Computed values

* CoAuSn2 (space group P-3m1): GGA-PBE volume 20.3 Å³ per atom